Simulation summary

Q: What does the study of adsorption in HSE06 (starting from r2SCAN's structures) give for α-PbO2-type tin dioxide(1 1 0) (slab: large)?
A: The OH adsorption energy (HSE06) is 1.62 eV.

Task: estimate the r²SCAN result for cubic HfPt2 (Fm-3m, no. 225).
Answer: volume per atom 19.9 A^3/atom

Q: What does band alignment in G0W0 (on r2SCAN's bands) give for trigonal InMoNbO7(0001) (P-3, no. 147)?
A: The IP (G0W0) is 10.21 eV and the one-shot GW electron affinity at the most stable facet is 5.29 eV.

Task: estimate the LDA result for rhombohedral Ru4Sc2WZr(01-18) (R-3m, no. 166).
Answer: electron work function 4.45 eV

Q: What does revTPSS give for tetragonal Al4Ir2Re (I41/amd, no. 141)?
A: The net spin moment is 0.00 μB per atom.

Q: What does r²SCAN give for orthorhombic calcium manganite (CaMnO3) (Pnma, no. 62)?
A: The net spin moment is 0.00 μB per atom.

Task: estimate the r²SCAN result for HgCd2SiO5 (P4/nmm).
Answer: incompressibility 133 GPa

Task: estimate the r²SCAN result for triclinic Al2CoNb9O48Sc9Ta3 (P1, no. 1).
Answer: incompressibility 192 GPa

Task: estimate the r2SCAN+rVV10 result for TiGeF6 (P-1).
Answer: separation between the STH level and the top of the valence band 3.13 eV and E_ST(h⁺) 1.51 eV

Task: estimate the r2SCAN+rVV10 result for BiSbS3 (Pnma).
Answer: ΔE_f -0.39 eV atom⁻¹

Q: What does r²SCAN give for tetragonal HfSe2Zr3 (P4mm, no. 99)?
A: The volume per atom is 21.5 A^3/atom.

Q: What does r2SCAN+rVV10 give for trigonal C3SbSnTa2Zr2 (P3m1, no. 156)?
A: The net spin moment is 0.00 μB per atom.